DFT results

When willemite-type zinc germanate (gap: own, wavelength: 589, thickness: 500) is calculated with r2SCAN with independent particles and HSE06's gap, at long wavelengths, the long-wavelength refractive index (IPA) is 1.74 and the zero-frequency birefringence at the independent-particle level is 0.023. Experimentally, it has a refractive index of 1.802 (at 589 nm, greatest principal value).
We ran r2SCAN with independent particles and HSE06's gap, at long wavelengths on orthorhombic silver aluminum oxide (gap: HSE06, wavelength: 589, thickness: 500) and found that its long-wavelength refractive index (IPA) is 1.88 and its zero-frequency birefringence at the independent-particle level is 0.008.
When Al5As3Se3 (Pmm2, #25) (gap: HSE06, wavelength: 589, thickness: 500) is calculated with r2SCAN+rVV10 with independent particles and HSE06's gap, at long wavelengths, the long-wavelength refractive index (IPA) is 2.582 and the zero-frequency birefringence at the independent-particle level is 0.023.
When ZnCd3Se4 (P-43m, #215) (gap: HSE06, wavelength: 193, thickness: 500) is calculated with r2SCAN+rVV10 with independent particles and HSE06's gap, at long wavelengths, the long-wavelength refractive index (IPA) is 2.49 and the zero-frequency birefringence at the independent-particle level is 0.000.
We ran r2SCAN with independent particles and PBE0's gap, at long wavelengths on ZrSnO4 (Cmmm) (gap: own, wavelength: 589, thickness: 500) and found that its long-wavelength refractive index (IPA) is 1.94 and its zero-frequency birefringence at the independent-particle level is 0.110.
We ran r2SCAN with independent particles and HSE06's gap, at long wavelengths on Be5Te3Se2 (C2) (gap: HSE06, wavelength: 292, thickness: 500) and found that its long-wavelength refractive index (IPA) is 2.53 and its zero-frequency birefringence at the independent-particle level is 0.002.
When Ga2Cu2Te3S (C2, #5) (gap: own, wavelength: 589, thickness: 500) is calculated with r2SCAN with independent particles and HSEsol's gap, at long wavelengths, the long-wavelength refractive index (IPA) is 3.049 and the zero-frequency birefringence at the independent-particle level is 0.031.